Simulation summary

r2SCAN+rVV10, against HSE06's band edges run on Cl9TaTe (space group #15), Sb_Te defect finished: defect's deepest level, from the nearer band edge = 1.66 eV, dopant acceptor level above the valence-band top = 2.07 eV
r²SCAN run on AsPSiZn (space group #24) finished: bulk modulus = 85 GPa
r²SCAN run on Sc3RhO (space group Cmcm), interstitial Zn finished: binding energy of one added Zn atom = -1.73 eV, voltage for one added Zn atom = -0.87 V, volume that one added Zn atom takes up = 18.5 Å³, change of the cell's net moment with one Zn atom added = 0.00 μB
a fit to the RPA's screening (on r2SCAN's bands) run on Ag2BInSe4 (space group #82) finished: inverse range of the screening = 1.22 Å⁻¹
r²SCAN run on PbSb2O6-type O6Sb2Sr (space group #162) finished: shear modulus = 50 GPa, Young's modulus = 130 GPa
optB86b-vdW run on As2S2Se (space group #166) finished: exfoliation energy = 22.5 meV/Å², depth of a free layer's highest filled level below the vacuum's = 5.951 eV, net moment of a free layer = 0 μB per nm², calculated excess of a free layer's least direct gap over its band gap = 0.34 eV, calculated excess of a free layer's band gap over the crystal's = 0.26 eV
r²SCAN run on K8Li8Pb7AlF48 (space group P312) finished: density = 3.96 g/cm³, energy above competing phases = 31 meV/atom, cohesive energy = 3.84 eV/atom
r²SCAN run on Fe3NPt (space group #221) finished: shear modulus = 75 GPa, Young's modulus = 202 GPa